{"compound": "amorphous WO3", "system": "interstitial O, mean over sites, Fermi level at the valence band's top, against O2 molecules", "method": "HSE", "remark": "this method failed its lab check; a learned potential made the glass", "formation energy in charge state +1 [eV]": -1.04, "formation energy in charge state 0 [eV]": 1.02, "formation energy in charge state -1 [eV]": 3.65, "formation energy in charge state -2 [eV]": 5.14}
{"compound": "a-O₀.₅₇₁₄In₀.₁₄₂₉Ga₀.₁₄₂₉Zn₀.₁₄₂₉", "system": "point defect Oᵢ, mean over sites, Fermi level at the valence band's top, against O2 molecules", "method": "r²SCAN", "remark": "the same calculation in HSE06 failed its lab check; a learned potential made the glass", "formation energy in charge state +1 [eV]": 0.84, "formation energy in charge state 0 [eV]": 0.97, "formation energy in charge state -1 [eV]": 1.87, "formation energy in charge state -2 [eV]": 2.50}
{"compound": "amorphous ZrSiO4", "system": "interstitial Li, mean over sites, Fermi level at the valence band's top, against bcc Li", "method": "r²SCAN", "remark": "the same calculation in HSE06 failed its lab check; a learned potential made the glass", "formation energy in charge state +1 [eV]": -4.86, "formation energy in charge state 0 [eV]": -0.97}
{"compound": "a-O₀.₆₆₆₇Zr₀.₃₃₃₃", "system": "point defect Oᵢ, mean over sites, Fermi level at the valence band's top, against O2 molecules", "method": "HSE", "remark": "this method failed its lab check; a learned potential made the glass", "formation energy in charge state +1 [eV]": -0.58, "formation energy in charge state 0 [eV]": 0.70, "formation energy in charge state -1 [eV]": 3.11, "formation energy in charge state -2 [eV]": 4.54}
{"compound": "a-O₀.₄₅₄₅Si₀.₃₆₃₆N₀.₁₈₁₈", "system": "point defect F_N, mean over sites, Fermi level at the valence band's top, against F2 molecules and N2 molecules", "method": "HSE", "remark": "this method failed its lab check in oxides; a learned potential made the glass; HSE06 spreads holes too much in silica; a lower structure may be missing", "formation energy in charge state +2 [eV]": -3.47, "formation energy in charge state 0 [eV]": -0.42}
{"compound": "a-O₀.₆₃₆₄La₀.₁₈₁₈Si₀.₁₈₁₈", "system": "point defect N_O, mean over sites, Fermi level at the valence band's top, against N2 molecules and O2 molecules", "method": "HSE", "remark": "this method failed its lab check; a learned potential made the glass", "formation energy in charge state +1 [eV]": 3.63, "formation energy in charge state 0 [eV]": 5.49, "formation energy in charge state -1 [eV]": 7.60}
{"compound": "amorphous HfO2", "system": "Ru on Hf's site, mean over sites, Fermi level at the valence band's top, against hcp Ru and hcp Hf", "method": "r²SCAN", "remark": "the same calculation in HSE06 failed its lab check; a learned potential made the glass", "formation energy in charge state +2 [eV]": 7.26, "formation energy in charge state +1 [eV]": 7.49, "formation energy in charge state 0 [eV]": 8.87, "formation energy in charge state -1 [eV]": 11.05, "formation energy in charge state -2 [eV]": 13.80}
{"compound": "a-O₀.₄₅₄₅Hf₀.₁₈₁₈Si₀.₁₈₁₈N₀.₁₈₁₈", "system": "point defect H_O, mean over sites, Fermi level at the valence band's top, against H2 molecules and O2 molecules", "method": "r²SCAN", "remark": "the same calculation in HSE06 failed its lab check in oxides; a learned potential made the glass", "formation energy in charge state +1 [eV]": 3.12, "formation energy in charge state 0 [eV]": 6.04, "formation energy in charge state -1 [eV]": 8.08}